DFT results

With rVV10, we obtain for antimony incorporated on the platinum sublattice (Sb_Pt) (site 3 of 3) in TiPt3SSe7 (Cm, #8) (substituted fraction x = 1/6) (remark: doubtful: it relaxed to a cell whose proportions differ from the given one's by over 8%) a density of states within about 0.4 eV of the Fermi level of 0.273 states/eV per atom.
With PBEsol+DMFT, we obtain for Pb substituting for Nb (12-fold site) in Nb3B2 (P4/mbm) (16.7% Pb) a largest lasting moment of a d shell in the paramagnet of 0.071 μB and a largest instantaneous moment of a d shell of 1.703 μB.